Compound; Space group; Method; Elastic Debye temperature [K]
PdTiZr; I4mm, #107; DFT-PBEsol; 310.1
α-OsP4; P21/c; DFT-PBEsol; 548.3